Calculated properties

Crystal  Space group  System  Functional  Result
BiMgAg  F-43m  pressurized to 3 GPa  GGA-PBEsol  lowest q = 0 optical phonon frequency ν_opt (minus sign if imaginary) 130.4 1/cm
Ca2AlN4  I4/mmm  -  r²SCAN+D3(BJ)  V/N 12 Å3/atom
TiTa  Imma  -  GGA-PBEsol  density of states within about 0.2 eV of the Fermi energy 1.847 states/eV per atom; average electron speed at the Fermi level 2.965 10⁵ m/s; intraband plasma frequency ω_p (isotropic average) 5.796 eV; orientation-averaged ρλ product 5.480 10⁻¹⁶ Ω m²
AgPt4Pd4  I4/mmm  -  GGA-PBEsol  polycrystalline transverse sound velocity 2.109 km/s; θ_D from elastic constants 287.0 K